Computed values

r2SCAN+U run on Sr3MgCoO6 in Cmcm finished: net magnetic moment = 0.00 μB per atom
r2SCAN run on rhombohedral CoNiO3 in R-3m finished: density = 5.77 g/cm³, energy above competing phases = 188 meV/atom, cohesive energy = 4.59 eV/atom
r2SCAN with independent particles and HSE06's gap, at long wavelengths run on rhombohedral GdOF, gap: HSE06, wavelength: 589, thickness: 500 finished: long-wave refractive index by independent particles = 1.82, long-wave birefringence by independent particles = 0.023 [observed: GdOF (phase not stated): refractive index = 1.8 (at 589 nm)]
r2SCAN run on rhombohedral PdLiF3 in R3c finished: density = 4.79 g/cm³, energy above competing phases = 30 meV/atom, cohesive energy = 3.75 eV/atom
PBE run on orthorhombic Nb4SiB4 in Immm finished: formation energy = -0.62 eV per atom
r2SCAN run on Fe3AlO6 in Pc finished: formation energy = -2.05 eV per atom
r2SCAN run on tetragonal OsCo3Lu2Si4 in P-4m2 finished: volume = 14.7 Å³ per atom
r2SCAN run on Sr2MnGe2O7 in P-421m finished: net magnetic moment = 0.00 μB per atom
r2SCAN+U run on Li5V4O9 in Cm finished: volume = 8.6 Å³ per atom
PBEsol, harmonic run on tetragonal Ta2PbO6 in P4/mmm finished: lowest optical phonon at Γ (negative if imaginary) by PBEsol = -43 cm⁻¹, highest phonon at Γ without the LO shift by PBEsol = 875 cm⁻¹, lowest phonon among the waves that double the cell (negative if imaginary) by PBEsol = -26 cm⁻¹, most imaginary phonon (negative, or 0 if there is none) by PBEsol = -43 cm⁻¹, top of the phonon spectrum by PBEsol = 978 cm⁻¹
r2SCAN run on orthorhombic RhGdSb in Pnma finished: largest atomic moment = 7.08 μB, magnetisation = 0.00 T, size of the spin polarisation at Fermi level = 0.0 %, lead of parallel spins over the best other order = -6 meV per magnetic atom
r2SCAN+rVV10 run on Ag3Au5S4 in P-1 finished: density = 9.31 g/cm³, cohesive energy = 3.50 eV/atom